According to optB88-vdW//rev-vdW-DF2, Si3H8* → SiH3SiH2SiH2* + H* on Si-terminated tetragonal WSi2(112) with 14.5 preadsorbed Si atoms/nm² (1.24 nm² cell) (remark: the same calculation in rev-vdW-DF2 missed its lab check on clean surfaces' barriers; the barrier may be far too high, as the path may not begin at the reactant's lowest pose; the search may have missed a lower arrangement of the layer) has an energy of the transition state relative to the gas-phase reactant of -0.21 eV and an energy of the transition state less that on the clean surface, both relative to the gas of 0.07 eV.
According to rev-vdW-DF2, an ordered monolayer of the carboxylic acid C5H10O2 (R-COOH → RCOO* + ½ H2, R = butyl) on bare WC(0001), ending in W (3.9 molecules per nm², 2 per cell) (remark: a carboxylate has bent over, and binds through its carbon too) has a number of gauche bonds in the tails of 0 per cell, a mean number of bonds to the surface of 3.5 per molecule, a mean bond length from the molecule's O to the surface's W of 2.05 Å and a mean bond length from the molecule's C to the surface's W of 2.48 Å.